First-principles data

Formula	System	Theory	Remark	net charge on Si from ground-state IAO population analysis [e]
SiO$_{2}$/Si(001) (model 2)	Si atom (bonded to 3 Si at 2.30 to 2.44 Å; 0.0 Å from the defect's centre; 1.4 Å into the Si from the interface) at a Si dangling bond (backed by three Si, a model of the Pb1 centre) (charge +1; 1.4 Å into the Si from the interface) in a stack	HSE06	one small model of the interface	0.15